tetragonal AlIn₂Sb₃ (No. 119), sulfur dopant on an antimony site (next to 4 In), 1 in 15 by r²SCAN -> lattice constant a 4.522 Å, lattice constant c 19.34 Å, mean distance from the doped site to its 4 nearest neighbours 2.688 Å, change in volume per atom -0.627 %
AlRu, (110) surface slab, about 11 Å thick by PBE -> lattice constant a 3.004 Å, lattice constant b 4.248 Å, mean distance to the nearest neighbour 2.586 Å, height between the outermost atoms 8.442 Å